Q: What does WC give for a sheet of WMoS3Te (+3.2% in-plane biaxial strain) (remark: doubtful)?
A: The IP is 5.7 eV.

Q: What does r2SCAN50 give for KGaBiH (space group P3m1, #156)?
A: The cell volume per atom is 25 Å^3/atom.

Task: estimate the rVV10 result for Ga2Te5 (space group C2/c, #15).
Answer: density 5.568 g/cm3, average nearest-neighbor distance 2.726 Å, a-axis lattice constant 16.24 Å, unit-cell edge length b 4.277 Å, lattice parameter c 40.70 Å and β angle of the conventional unit cell 100.2 degrees
Measurements on Ga2Te5 (tetragonal, I4/m) find a density of 5.85 g/cm³ (single crystal, directly measured density).

Q: What does HSE06+D3(BJ) give for As2SSe2 (space group R-3m)?
A: The calculated electronic band gap is 0.7 eV.
Measurements on As2SSe2 (amorphous) find an optical gap of 1.62 eV (298 K, glass; edge at 15% transmission, 0.178 cm thick (absorption about 8 cm-1), optical transmission).

Q: What does HSE06 give for LiAgScAlS4 (space group I-4, #82)?
A: The calculated min. direct gap is 3.717 eV, the Voigt–Reuss–Hill shear modulus is 16.18 GPa, the modulus of elasticity (Hill average) is 43.79 GPa, the C11 is 63.70 GPa, the C12 is 43.03 GPa and the C13 is 42.73 GPa.

Q: What does rVV10 give for SrCdSCl2 (space group P2/m, #10)?
A: The electron band mass is 0.24 mₑ.

Task: estimate the MACE-MPA-0 (machine-learned potential) result for Pd2AuCuSn4 (space group P-3m1, #164).
Answer: heat of formation -0.3 eV/atom

Task: estimate the WC result for ScF3 (space group P6_3/mmc, #194) (at the lattice parameters of YF3).
Answer: calculated min. direct gap 4.132 eV

Task: estimate the PBEsol result for HfTaF6 (space group Fm-3m, #225) (remark: doubtful: a missing or small moment may come from starting with too little spin, or none).
Answer: heat of formation -2.8 eV/atom

Q: What does SOGGA give for C4H5N3O5 (space group P-1, #2) ((001) plane strained biaxially by -3.6%) (remark: doubtful)?
A: The direction-averaged hole mass mh (harmonic mean) is 5.797 mₑ.

Task: estimate the SevenNet-l3i5 (machine-learned potential) result for PbMn2S6 (space group P-31m, #162) (remark: not the ground state; doubtful: it relaxed to a cell whose proportions differ from the given one's by over 8%).
Answer: heat of formation -0.4 eV/atom

Q: What does HSE06 give for a sheet of Ge2S3Se?
A: The calculated min. direct gap is 1.071 eV and the direction-averaged hole mass mh (harmonic mean) is 0.263 mₑ.